With r2SCAN+rVV10, we obtain for Hf0.5Zr0.5O2 in the monoclinic P21/c phase with cation-site fractions of 3.12% Y and 3.12% Ga and a compensating O-site vacancy fraction of 1.56% (zero stress, one Hf15Zr15YGaO63 special quasirandom structure (SQS)) (remark: not checked against measurements) a short lattice constant of the pseudocubic cell of 5.120 Å, a middle pseudocubic lattice parameter of 5.199 Å and a length of the longest pseudocubic cell edge of 5.286 Å.
With DFT-LDA, we obtain for antipolar orthorhombic Pbca ZrO2 with a calcium cation fraction of 3.12% and a compensating oxygen-vacancy concentration of 1.56% of O sites (coherent with the (001) plane of the polar phase at +1% biaxial strain, in its own most stable orientation, one SQS supercell (Zr31CaO63)) (remark: not checked against measurements) a short lattice constant of the pseudocubic cell of 4.958 Å, a middle pseudocubic lattice parameter of 5.070 Å and a length of the longest pseudocubic cell edge of 5.266 Å.
Calculations on In/Nb co-substituted HfO2 (monoclinic, P21/c) with cation fractions of 12.5% and 12.5%, respectively (zero stress, one Hf24In4Nb4O64 special quasirandom structure (SQS)) with r2SCAN meta-GGA (remark: not checked against measurements) yield a short lattice constant of the pseudocubic cell of 5.110 Å, a middle pseudocubic lattice parameter of 5.172 Å and a length of the longest pseudocubic cell edge of 5.302 Å.
Calculations on tetragonal (P42/nmc) Hf0.5Zr0.5O2 co-doped with Y on 6.25% and Ce on 3.12% of the cation sites, with compensating vacancies on 1.56% of the O sites (zero stress, one Zr15Hf14Y2CeO63 special quasirandom structure (SQS)) with r2SCAN meta-GGA yield a short lattice constant of the pseudocubic cell of 5.108 Å, a middle pseudocubic lattice parameter of 5.122 Å and a length of the longest pseudocubic cell edge of 5.196 Å.
Calculations on polar orthorhombic (Pca21) Hf0.5Zr0.5O2 with Ca on 3.12% of the cation sites and compensating vacancies on 1.56% of the O sites (coherent with the (001) plane of the polar phase at -1% biaxial strain, in its own most stable orientation, one SQS supercell (Zr16Hf15CaO63)) with DFT-LDA (remark: not checked against measurements) yield a short lattice constant of the pseudocubic cell of 4.951 Å, a middle pseudocubic lattice parameter of 5.071 Å and a length of the longest pseudocubic cell edge of 5.147 Å.
Calculations on monoclinic (P21/c) ZrO2 with Ga on 6.25% of the cation sites and compensating vacancies on 1.56% of the O sites (clamped to the polar phase's (001) plane at -1% biaxial strain, in its own lowest orientation, one quasi-random Zr30Ga2O63 cell) with DFT (PBEsol) (remark: not checked against measurements) yield a short lattice constant of the pseudocubic cell of 4.991 Å, a middle pseudocubic lattice parameter of 5.195 Å and a length of the longest pseudocubic cell edge of 5.326 Å.
With r2SCAN meta-GGA, we obtain for tetragonal (P42/nmc) HfO2 with Si on 6.25% of the cation sites (clamped to the polar phase's (001) plane at -3% biaxial strain, in its own lowest orientation, one quasi-random Hf30Si2O64 cell) (remark: not checked against measurements; the tetragonal cell is distorted, and is tetragonal only on average) a short lattice constant of the pseudocubic cell of 4.847 Å, a middle pseudocubic lattice parameter of 5.139 Å and a length of the longest pseudocubic cell edge of 5.291 Å.
Calculations on HfO2 in the polar orthorhombic phase (space group Pca2_1, No. 29) with uncompensated V_O on 1.56% of O sites (lattice-matched to the (001) plane of the polar phase at -2% biaxial strain, in its own lowest-energy orientation, Hf32O63 supercell) with DFT-LDA (remark: not checked against measurements) yield a short lattice constant of the pseudocubic cell of 4.877 Å, a middle pseudocubic lattice parameter of 5.078 Å and a length of the longest pseudocubic cell edge of 5.195 Å.
Calculations on Ce-doped t-Hf0.5Zr0.5O2 (P42/nmc, 18.8% Ce on cation sites) (zero stress, one Hf13Zr13Ce6O64 special quasirandom structure (SQS)) with r2SCAN meta-GGA (remark: the tetragonal cell is distorted, and is tetragonal only on average) yield a short lattice constant of the pseudocubic cell of 5.168 Å, a middle pseudocubic lattice parameter of 5.168 Å and a length of the longest pseudocubic cell edge of 5.246 Å.
With DFT (PBEsol), we obtain for antipolar orthorhombic (Pbca) HfO2 co-doped with 6.25 cat.% La and 6.25 cat.% Nb (zero stress, one Hf28La2Nb2O64 special quasirandom structure (SQS)) (remark: not checked against measurements) a short lattice constant of the pseudocubic cell of 5.030 Å, a middle pseudocubic lattice parameter of 5.080 Å and a length of the longest pseudocubic cell edge of 5.236 Å.
With r2SCAN+rVV10, we obtain for O-deficient, N-doped monoclinic HfO2 (P21/c), 3.12% of anion sites holding N and 1.56% of O sites empty for charge neutrality (lattice-matched to the (001) plane of the polar phase at +2% biaxial strain, in its own lowest-energy orientation, Hf32O61N2 supercell) (remark: not checked against measurements) a short lattice constant of the pseudocubic cell of 5.120 Å, a middle pseudocubic lattice parameter of 5.122 Å and a length of the longest pseudocubic cell edge of 5.332 Å.
With r2SCAN meta-GGA, we obtain for antipolar orthorhombic (Pbca) ZrO2 co-doped with 12.5 cat.% Al and 12.5 cat.% Ta (zero stress, one Zr24Al4Ta4O64 special quasirandom structure (SQS)) (remark: not checked against measurements) a short lattice constant of the pseudocubic cell of 4.973 Å, a middle pseudocubic lattice parameter of 5.054 Å and a length of the longest pseudocubic cell edge of 5.209 Å.
Calculations on monoclinic (P21/c) HfO2 with N on 3.12% of the anion sites and F on 3.12% of the anion sites (Hf32O60N2F2 periodic cell, no epitaxial constraint, relaxed lattice) with r2SCAN meta-GGA (remark: not checked against measurements) yield a short lattice constant of the pseudocubic cell of 5.129 Å, a middle pseudocubic lattice parameter of 5.179 Å and a length of the longest pseudocubic cell edge of 5.302 Å.
With r2SCAN+rVV10, we obtain for P42/nmc tetragonal ZrO2 containing 6.25% gallium and 6.25% niobium on the metal sites (zero stress, one Zr28Ga2Nb2O64 special quasirandom structure (SQS)) (remark: not checked against measurements) a short lattice constant of the pseudocubic cell of 5.059 Å, a middle pseudocubic lattice parameter of 5.064 Å and a length of the longest pseudocubic cell edge of 5.228 Å.
With DFT (PBEsol), we obtain for t-HfO2:Ba (P42/nmc) with 3.12% Ba on the cation sublattice and 1.56% charge-compensating V_O on the O sublattice (coherent with the (111) plane of the polar phase at -1% biaxial strain, in its own most stable orientation, one SQS supercell (Hf31BaO63)) (remark: not checked against measurements; the tetragonal cell is distorted, and is tetragonal only on average) a short lattice constant of the pseudocubic cell of 5.075 Å, a middle pseudocubic lattice parameter of 5.082 Å and a length of the longest pseudocubic cell edge of 5.101 Å.
With r2SCAN meta-GGA, we obtain for polar orthorhombic (Pca21) ZrO2 with Sc on 6.25% of the cation sites and compensating vacancies on 1.56% of the O sites (coherent with the (111) plane of the polar phase at +2% biaxial strain, in its own most stable orientation, one SQS supercell (Zr30Sc2O63)) (remark: not checked against measurements) a short lattice constant of the pseudocubic cell of 5.107 Å, a middle pseudocubic lattice parameter of 5.142 Å and a length of the longest pseudocubic cell edge of 5.320 Å.